According to r2SCAN+rVV10, a substitutional Mg impurity at the Ag site in TiAg<sub>2</sub>Al<sub>9</sub> (P4/mmm, no. 123) (1 in every 8 substituted) (remark: doubtful: it includes the strain energy of another functional's geometry) has an energy of substitution of -0.4 eV.